{"compound": "W2RhC", "space_group": "P63/mmc, #194", "method": "DFT-LDA", "theoretical band-gap energy [eV]": 0.0}
{"compound": "Ga4P3N", "space_group": "Pm-3m, #221", "method": "r2SCAN meta-GGA", "remark": "doubtful: the cell and its end members may not have kept one structure", "E_mix (ref. GaN and GaP, both Fm-3m) [meV atom⁻¹]": 279.1}
{"compound": "AgAuS", "space_group": "P21/m, #11", "method": "evGW0@r²SCAN", "theoretical band-gap energy [eV]": 1.1}
{"compound": "LaPtSbO6", "space_group": "P312", "system": "+0.8% biaxial strain in the (0001) plane", "method": "HSE06 hybrid DFT", "theoretical band-gap energy [eV]": 4.1}
{"compound": "BeZn3S4", "space_group": "P3m1, #156", "method": "HSE06 hybrid DFT", "theoretical smallest direct gap [eV]": 3.864}
{"compound": "La2Pt2O3N", "space_group": "Fmmm, #69", "method": "GGA-PBEsol", "frequency of the lowest Γ-point optical mode (negative values denote imaginary frequencies) [cm^-1]": -430.9}
{"compound": "Sn2AlTaO6", "space_group": "R-3", "method": "GGA-PBEsol", "bulk modulus K [GPa]": 157}
{"compound": "Ti2Ge", "space_group": "I4/mcm, #140", "method": "HSE06 hybrid DFT", "remark": "doubtful: it includes the strain energy of another functional's geometry", "relative energy vs. the P-62m polymorph [meV atom⁻¹]": 60.29}
{"compound": "Ga2NAs", "space_group": "P3m1, #156", "method": "HSE06 hybrid DFT", "cell volume per atom [Å³/atom]": 17}
{"compound": "LaCuN", "space_group": "P42/mmc, #131", "method": "GGA-PBEsol", "heat of formation [eV per atom]": -0.7}
{"compound": "Y2Ir3Zn", "space_group": "R-3m, #166", "method": "r2SCAN meta-GGA", "cell volume per atom [Å³/atom]": 18}
{"compound": "Ba2PdSe", "space_group": "R-3m, #166", "method": "r2SCAN meta-GGA", "remark": "without LO-TO splitting", "highest optical phonon frequency at Γ [cm^-1]": 120}
{"compound": "MgAlSiN3", "space_group": "P21, #4", "method": "HSE06 hybrid DFT", "heat of formation [eV per atom]": -1.3}
{"compound": "Mg2SiSe4", "space_group": "Fd-3m, #227", "method": "OFR2", "theoretical band-gap energy [eV]": 0.3}
{"compound": "LaCuSn", "space_group": "F-43m", "method": "OFR2", "cell volume per atom [Å³/atom]": 25}
{"compound": "V4FeCo5Al2", "space_group": "I4/mmm, #139", "method": "r2SCAN meta-GGA", "electronic density of states near the Fermi level (within about 0.4 eV) [states/eV per atom]": 0.641, "spin polarization near the Fermi level [%]": 74.52, "ω_max(Γ) of the simulation cell [cm^-1]": 351.9, "maximum local spin moment [μB]": 1.523, "E_mix (ref. V2Fe3Al and V2Co3Al, both P4/mmm) [meV atom⁻¹]": 10.94}
{"compound": "Pd5In", "space_group": "P-6m2, #187", "method": "r2SCAN meta-GGA", "ρ × λ parallel to the c axis [10⁻¹⁶ Ω m²]": 19.83}
{"compound": "ZrTaC", "space_group": "P21/m", "method": "r2SCAN meta-GGA", "electronic density of states near the Fermi level (within about 0.2 eV) [states/eV per atom]": 0.683, "isotropically averaged Drude plasma energy [eV]": 3.709, "⟨ρλ⟩ (orientational average) [10⁻¹⁶ Ω m²]": 13.12}
{"compound": "RhCu3", "space_group": "Pmmm, #47", "method": "DFT-LDA", "heat of formation [eV per atom]": 0.1}
{"compound": "Cs2P2SO5", "space_group": "Imm2", "method": "DFT-LDA", "cell volume per atom [Å³/atom]": 21}
{"compound": "Hf4ZnSnN2", "space_group": "P-6m2, #187", "method": "SevenNet-l3i5 (machine-learned potential)", "remark": "without LO-TO splitting", "highest optical phonon frequency at Γ [cm^-1]": 461}
{"compound": "ordered In0.6Ga0.4P0.4As0.6", "space_group": "C2, #5", "system": "on the lattice of In3Ga2P2Sb3", "method": "PET-MAD-S 1.6 (machine-learned potential)", "frequency of the lowest Γ-point optical mode (negative values denote imaginary frequencies) [cm^-1]": 73.81}
{"compound": "CaMgPd6", "space_group": "P4/mmm, #123", "method": "PBEsol+SOC", "electronic density of states near the Fermi level (within about 0.2 eV) [states/eV per atom]": 0.928}
{"compound": "B3N2P", "space_group": "I-4m2, #119", "system": "at 5 GPa", "method": "rSCAN", "cell volume per atom [Å³/atom]": 7}
{"compound": "ordered YCoSi0.75Ge0.25", "space_group": "I4mm, #107", "method": "r2SCAN meta-GGA", "heat of formation [eV per atom]": -0.7}
{"compound": "FeIn3", "space_group": "P42/mnm", "method": "HSE06 hybrid DFT", "remark": "doubtful: a missing or small moment may come from starting with too little spin, or none", "second-order elastic constant C33 [GPa]": 120.9, "second-order elastic constant C44 [GPa]": 68.07}
{"compound": "ordered AlP0.5As0.5", "space_group": "P-4m2, #115", "system": "-2.4% uniaxial strain along [001]", "method": "r²SCANh", "theoretical smallest direct gap [eV]": 2.087}
{"compound": "Hf2TiSi6", "space_group": "C222, #21", "method": "GGA-PBEsol", "frequency of the lowest Γ-point optical mode (negative values denote imaginary frequencies) [cm^-1]": 107.3, "total EPC strength λ": 0.379, "conduction-electron mean free path at 300 K [nm]": 8.453}
{"compound": "VPd2Ni2", "space_group": "C2/m, #12", "method": "HSE06 hybrid DFT", "frequency of the lowest Γ-point optical mode (negative values denote imaginary frequencies) [cm^-1]": 154.1}
{"compound": "HfZrCo2Zn", "space_group": "Imm2, #44", "system": "+2.25% uniaxial strain along [010], other dimensions held", "method": "revTPSS", "electronic density of states near the Fermi level (within about 0.2 eV) [states/eV per atom]": 0.901}
{"compound": "HfCu4ZnAl2", "space_group": "P4/mmm, #123", "method": "MACE-MPA-0 (machine-learned potential)", "G_VRH [GPa]": 50.31, "Hill Young's modulus E_H [GPa]": 133.7, "second-order elastic constant C11 [GPa]": 214.9, "second-order elastic constant C12 [GPa]": 59.37, "second-order elastic constant C13 [GPa]": 118.3, "second-order elastic constant C33 [GPa]": 151.9}
{"compound": "Au3ZnGa2", "space_group": "P4/mmm", "method": "r2SCAN meta-GGA", "cell volume per atom [Å³/atom]": 17}